{"compound": "gaseous C2HF", "system": "name: fluoroacetylene", "method": "ωB97X-D3(BJ)", "Hirshfeld charge of the CH group [e]": -0.04, "Hirshfeld partial atomic charge on the carbon without a bonded hydrogen neighbour [e]": 0.03, "q_Hirshfeld(F) [e]": 0.00}
{"compound": "gaseous HC3N", "system": "name: cyanoacetylene", "method": "ωB97X-D3(BJ)", "Hirshfeld charge of the CH group [e]": 0.10, "lowest Hirshfeld net atomic charge for carbon with no bonded hydrogen neighbour [e]": -0.03, "highest Hirshfeld atomic charge of any C without C–H bonds [e]": 0.11, "q_Hirshfeld(N) [e]": -0.19}